DFT results

r2SCAN predicts that rhombohedral C1 Mg1 N2 (R3̄m) has a theoretical min. direct gap of 5.228 eV. LDA gives MAX-phase V₂CGe a density of states within about 0.2 eV of the Fermi energy of 0.636 states/eV per atom. HSE12s+SOC predicts that monoclinic Ca3 Hg2 P4 (C2/m) has a V/N of 22.2 Å³ per atom. rVV10 gives trigonal ordered TiS₀.₅Se₁.₅ (P3̄m1) (remark: without LO-TO splitting) a top zone-centre optical mode of 337 cm-1. TASK gives tetragonal Cu1 In3 P2 Te2 (P4̄m2) an electron effective mass m* of 0.08 mₑ. PBEsol gives tetragonal Ca1 Cu2 Ge2 (I4/mmm) a formation enthalpy of -0.42 eV atom⁻¹. LDA predicts that orthorhombic Cr3 Fe1 W2 (Amm2) (same cell size and shape as W₂Cr₃Mo) has a density of states within about 0.2 eV of the Fermi energy of 1.128 states/eV per atom, a spin polarization P close to the Fermi level of 35.48 % and a largest on-site spin moment of 1.641 Bohr magnetons. PET-MAD-S 1.6 (machine-learned potential) gives tetragonal In1 Ti1 Zr2 (P4/mmm) an elastic stiffness constant C44 of 57.38 GPa, a ν_H of 0.330, a polycrystalline P-wave velocity of 4.424 km/s, a polycrystalline transverse sound velocity of 2.227 km/s and an elastic-constant Debye temperature T_D of 268.0 K.